Calculated properties

compound	system	method	Bader charge on As in the ground state [e]	Bader charge of As with the core hole (hole charge included) [e]
clean (110)-oriented GaAs surface	surface As atom (bonded to 3 Ga, and to Ti of the adsorbate; 0.4 Å below the adsorbate-free surface's top heavy atom) beside intact adsorbed TiCl4, adsorbate coverage of 0.74 per nm²	r²SCAN on r²SCAN+rVV10 geometries	-0.83	-0.83